AuSnS2 [R-3m]
functional: r²SCAN+rVV10
mean atoms-in-molecules (AIM) charge on Au: 0.16 e
mean atoms-in-molecules (AIM) charge on Sn: 1.35 e
mean atoms-in-molecules (AIM) charge on S: -0.75 e

Co3IrGa4 [I4/mmm], iridium-193 Mössbauer spectra
functional: r²SCAN
Ir Mössbauer isomer shift with respect to iridium metal: -0.52 mm/s

ZrMnGe [P4/nmm]
functional: r²SCAN
lightness (L*): 75
CIELAB red-green coordinate a*: 2
color parameter b*: 3
CIE 1976 a,b chroma: 3

triclinic cupric tungstate [P-1]
functional: r²SCAN
electron effective mass m_n* (density of states): 10 mₑ
effective density of states in the conduction band at 300 K: 8e+20 cm⁻³
spacing of the two lowest conduction bands in the spin channel of the CBM: 0.00 eV
hole effective mass: 6.7 mₑ
m_dh*: 9.0 mₑ
300 K effective density of valence-band states N_V: 6.7e+20 cm⁻³

KNaMoS4 [P21/m]
functional: r²SCAN+rVV10
average volume per atom: 26.0 Å³ per atom

RhSbF6 [Fm-3m]
functional: r²SCAN
nearest-neighbour bond length d(Rh–F): 2.00 angstrom
nearest-neighbour bond length d(Sb–F): 2.15 angstrom

Zn2Ga9Al [P4/mmm]
functional: r²SCAN
lightness (L*): 96
CIELAB red-green coordinate a*: -1
color parameter b*: -1
CIE 1976 a,b chroma: 1

Au2Zn8In [C2/m]
functional: r²SCAN
average volume per atom: 16.8 Å³ per atom

KSrScCl6 [P-31c]
functional: r²SCAN+rVV10 shifted to the HSE06 gap
direct absorption onset at α = 1 μm⁻¹: 5.80 eV
calculated optical absorption onset relative to E_g: 0.04 eV
direct absorption onset at α = 10 μm⁻¹: 5.82 eV
direct absorption coefficient at 589 nm: 0.00 per μm
ideal solar cell efficiency for a 0.5 μm thick absorber with direct absorption only: 0.0 %

TiRuRhSb [I-4m2]
functional: r²SCAN
nearest-neighbour bond length d(Ru–Sb): 2.75 angstrom
nearest-neighbour bond length d(Ti–Rh): 2.75 angstrom
nearest-neighbour bond length d(Ti–Ru): 2.75 angstrom

C16H24Cl4CuN2 [C2]
functional: r²SCAN+rVV10
C 2p orbital occupancy per atom: 2.9
occupied C 2p band center relative to the valence band maximum: -4.77 eV
Cl 3p orbital occupancy per atom: 5.6
occupied Cl 3p band center relative to the valence band maximum: -1.79 eV

Ca2CrTaO6 [I4/m]
functional: r²SCAN+U
average volume per atom: 11.6 Å³ per atom